r²SCAN+rVV10 predicts that polar orthorhombic (Pca21) Hf0.5Zr0.5O2 with La on 6.25% of the cation sites and compensating vacancies on 1.56% of the O sites ((001) film at +3% biaxial strain, one quasi-random Hf15Zr15La2O63 cell) has a Q_Bader(La), mean of 2.15 e, a Q_Bader(Hf), mean of 2.73 e, a Q_Bader(Zr), mean of 2.68 e and a Q_Bader(O), mean of -1.36 e.
DFT (LDA) predicts that a parallel bilayer of boron phosphide on WS2 in AbA Bc stacking (sites lettered from the bottom, anions in capitals, strained to a common lattice) (remark: not checked against measurements) has a van der Waals gap (distance between facing atomic planes) of 3.196 Å, a Δφ (electrostatic potential in vacuum, above minus below) of 193.6 mV, a frequency of the shearing vibration between rigid layers of 30.8 cm-1 and a layer-breathing phonon frequency with the layers treated as rigid of 57.3 cm-1.
r²SCAN molecular dynamics predicts that a PKA on the C sublattice of SiC (P6_3mc, no. 186) (4H polytype, on one of the polytype's inequivalent sites, bonded to 4 Si, 192-atom cell at 0 K, kicked about 3° off [11-20], 36° from pointing at a bonded neighbour, on a line that passes 0.2 Å from the C atom 3.1 Å ahead) (remark: not checked against measurements) has a TDE for any surviving defect of 19.7 eV and an Ed (Frenkel defect, not necessarily of the primary knock-on atom) of 19.7 eV.
HSE06 + one-dimensional multiphonon theory gives vanadium on the gallium site in InGaZnO4 (P2/m, no. 10) (with its cations ordered, net spin 1 μB at charge +1 and 2 μB at charge 0) (remark: the carrier changes its orbital on the way; from an extrapolated curve; depends on where the coupling is taken; such values missed their lab check badly, and real capture can be far faster) a hole capture cross section by direct multiphonon emission at 300 K for the defect in charge state 0 of 2.4e-20 cm², a hole capture cross section by direct multiphonon emission at 150 K for the defect in charge state 0 of 4.4e-21 cm², a hole capture cross section by direct multiphonon emission at 450 K for the defect in charge state 0 of 1e-19 cm², a hole capture coefficient Cp at 300 K by direct multiphonon capture, initial charge state 0 of 2e-13 cm³/s and a local Arrhenius activation energy of the cross-section for capturing a hole at charge 0, near 300 K of 0.09 eV.
rev-vdW-DF2 gives a single I_Ru defect on a site 2.3 Å under the stepped (10-15) surface of Ru (remark: metastable, as a structure with a displaced host atom lies over 1 eV lower) an I height above the topmost atoms of the clean surface of -2.21 Å, an off-site displacement of I of 0.08 Å, a shortest I–Ru distance of 2.63 Å, a Bader effective charge of I of 0.20 e and a max. host atom displacement of 0.19 Å.
harmonic transition-state theory on rev-vdW-DF2 gives the reaction 2 NH* → NH2* + N* on N-terminated ε-TaN(10-11) (remark: this method missed its lab check on barriers; a much lower path may exist) a base-10 logarithm of the per-site forward rate constant in s⁻¹ at 200 °C and unit coverages of -8.4, a base-10 logarithm of the per-site forward rate constant in s⁻¹ at 300 °C and unit coverages of -4.8, a base-10 logarithm of the per-site forward rate constant in s⁻¹ at 400 °C and unit coverages of -2.2 and a log10 of the reverse rate constant in s⁻¹ at 300 °C, per site at unit coverages of 1.0.
optB88-vdW//r²SCAN+rVV10 predicts that the reaction [C4H9S]* + TaCl5 → Cl* + [C4H9S]TaCl4 at a full inhibitor layer of butanethiol (bound by BuSH → C4H9S* + ½ H2; 6.1 per nm²) on pristine Cu(111) (1.48 nm² cell) (remark: not checked against measurements; the top may be a constrained point on the way into the layer) has a TS energy relative to separated reactants of 4.01 eV.
transition-state theory on r²SCAN+rVV10 predicts that an isolated Ir atom adsorbed on the clean α-Al2O3(0001) surface (remark: this method missed its lab check on barriers; assumes that the spin changes freely along the path) has a Γ_hop per path in the easiest direction at 25 °C of 7.4e+06 s⁻¹, a Γ_hop per path in the easiest direction at 100 °C of 1.1e+08 s⁻¹, a Γ_hop per path in the easiest direction at 250 °C of 2.3e+09 s⁻¹ and a Γ_hop per path in the easiest direction at 400 °C of 1.3e+10 s⁻¹.
r²SCAN+rVV10 gives the reaction H* + H* → H2(g) (recombinative desorption) at two bonded surface atoms (Ga-H and P-H) on otherwise clean (110)-oriented In0.5Ga0.5P surface (1.36 nm² cell) (remark: one random arrangement of the alloy) a d(H–H) at the TS (bond formed) of 1.17 Å, a TS bond length of the Ga–H bond that is cleaved of 1.68 Å, a TS bond length of the P–H bond that is cleaved of 1.70 Å and a lower bound on ν‡ (imaginary mode, absolute value) of 1125 cm-1.
DFT-HSE06 gives a-Al2O3/a-SiO2 interface with a nearby oxygen vacancy (3.0 Å into the amorphous SiO2 from interface 2, at a site bonded to 2 Si) (remark: one site in one model; this method missed its lab check) a 29Si isotropic hyperfine interaction at the main spin-bearing atom, charge state +1 of -1248.2 MHz.
ωB97M-V/SMD//B3LYP-D4 gives the aqueous oxidation of the Ge-Si bond of GeH2(SiH3)-SiH3 (a cluster model of SiGe) by ClO⁻ (3 further explicit waters, etchant at 1 mol/L, one-step oxidation) (remark: this method missed its lab check) an electronic energy of the reactant complex relative to the isolated reactants of -23.9 kJ mol⁻¹, an electronic energy of the transition state relative to the separated reactants (Ge-O forms, Si-O forms, Ge-Si breaks and O-Cl breaks) of -9.8 kJ/mol and an electronic energy of the post-reaction complex with respect to the separated reactants of -445.7 kJ mol⁻¹.
transition-state theory on r²SCAN+rVV10 gives methylsilane adsorbed on Cl-terminated Si0.5Ge0.5(100)-(2×1) (one Cl per dimer atom) (1.22 nm² cell, gas at 10 Pa) (remark: not checked against measurements; one random arrangement of the alloy) a log10 of the equilibrium fractional coverage of the molecular (non-dissociated) precursor state at 250 °C, ignoring its reactions of -9.0.
rev-vdW-DF2//r²SCAN+rVV10 predicts that the removal of one surface atom as SiF(g) on H-terminated Si(110) (one H per top Si atom) with 4.8 H per nm² replaced by F (1.25 nm² cell) (remark: not checked against measurements; an upper bound) has a lowest removal energy found among the sites, with any ligands supplied by the surface of 5.10 eV.
r²SCAN on r²SCAN+rVV10 geometries gives an N atom (bonded to 2 C and Si, and to Ti of the surface; one of 2 alike) of intact adsorbed SiMe2(NMe2)2 on bare (100) face of TiN (coverage 0.86 per nm²) a Bader charge on N in the ground state of -1.47 e.
r²SCAN+rVV10 predicts that the reaction SiH4(g) + H* → SiH3* + H2(g) (exchange with a surface group; the molecule's Si atom gives one of its own H atoms to the leaving group, and takes the surface's) at a surface Ge atom on H-terminated Ge(001)-(2×1) (2.56 nm² cell) has a lower bound on ν‡ (imaginary mode, absolute value) of 1055 cm-1.
DFT (LDA) gives wurtzite Al0.67Sc0.33N with B on 16.7% of the cation sites ((0001) film at -1% biaxial strain, one quasi-random Al24Sc16B8N48 cell) (remark: not checked against measurements) a √(C33^D/ρ) of 8.49 km/s.
DFT-r2SCAN gives a Ga atom (bonded to 4 O; 3.68 Å from the defect) at an O vacancy (charge 0; the missing O was bonded to 2 In and 2 Ga; nearest metals Ga at 1.5 Å, In at 1.9 Å, In at 2.3 Å, Ga at 2.5 Å and Ga at 3.4 Å) in amorphous oxide of In and Ga in the atomic ratio 1:2 (remark: such values missed their lab check; a learned potential made the glass) a ⁷¹Ga C_Q of 17.9 MHz and an asymmetry parameter η of the electric field gradient tensor of 0.61.
r²SCAN-D4//ωB97X-D3(BJ) predicts that gaseous WHCl (name: chlorohydridotungsten) (remark: not checked against measurements) has an IP_vert of 8.37 eV, an adiabatic ionization energy of 8.18 eV, an electron affinity at the fixed neutral geometry of 1.00 eV, an adiabatic electron affinity of 1.39 eV and a vertical electron detachment energy of the anion of 2.07 eV.
PBEsol on r²SCAN+rVV10 geometries gives a freestanding (110)-oriented rutile TiO2 (P42/mnm) film 4 cation layers thick (2×1 cell, with 2 H2O taken up on each face per 38 Å² cell) (remark: not checked against measurements; sensitive to the arrangement of H) an absolute electrostatic potential energy difference between the vacuum regions on either side of the slab of 0.00 eV.
r²SCAN+rVV10 gives a regular Hf-O bond near the interface of amorphous HfO2 on monolayer WSe2 (2.4 Å into the amorphous HfO2 from interface 1, total charge 0, reaction: Hf-O + H2O → Hf-OH + H-O) (remark: one path at one site in one model; not checked against measurements) a forward barrier height of 1.03 eV.
r²SCAN+rVV10//rev-vdW-DF2 gives BBr2 on Mo(321) (remark: the same calculation in rev-vdW-DF2 missed its lab check; some starts fell apart, so it may be short-lived) a formation energy w.r.t. HBr(g) + BH3(g) + H2(g) of -3.75 eV.
ωB97M-V//PBE0-D3(BJ) predicts that the gas-phase reaction GaCl3(CO) → GaCl3 + CO (remark: this method missed its lab check) has a bond dissociation enthalpy at 298 K of 27.4 kJ mol⁻¹, a Gibbs energy change on reaction at 298 K and 1 bar of -11 kJ mol⁻¹, a Gibbs energy change on reaction at 500 K and 1 bar of -39 kJ mol⁻¹ and a Gibbs energy change on reaction at 700 K and 1 bar of -66 kJ mol⁻¹.
r²SCAN+rVV10 + transition-state theory with a kT/h prefactor gives normal Zn-O bond near the interface of a-HfO2 on a-InGa3Zn2O8 (0.2 Å into the amorphous InGa3Zn2O8 from interface 2, total charge 0, reaction: Zn-O + H2 → Zn-H + H-O) (remark: one path at one site in one model; not checked against measurements) a log10 of the ZPE-corrected reverse rate constant in s⁻¹ at 125 °C of 5.3 and a log10 of the ZPE-corrected reverse rate constant in s⁻¹ at 400 °C of 8.6.
harmonic transition-state theory on RPBE//rev-vdW-DF2 gives splitting of chemisorbed RuCl4 into adsorbed RuCl3 and a chlorine adatom on Al-terminated RuAl(100) a log10 of the forward rate constant in s⁻¹ at 200 °C of 8.2, a log10 of the forward rate constant in s⁻¹ at 300 °C of 9.0, a log10 of the forward rate constant in s⁻¹ at 400 °C of 9.7 and a log10 of the reaction probability per gas-surface collision at 300 °C of 0.0.